Calculated properties

With DFT-r2SCAN, we obtain for La3CuO5 (P21/m) (ISPIN = 1) a volume of 17.5 Å³ per atom.

Calculations on MgRhIr2Zn6 (Cmmm) with DFT-r2SCAN yield a volume of 13.9 Å³ per atom.

With r2SCAN+U, we obtain for LaNi2O3(NO2) (I-42m) a volume of 14.0 Å³ per atom.

With DFT-r2SCAN, we obtain for Sr2VO4F (Pbcm) a volume of 16.9 Å³ per atom.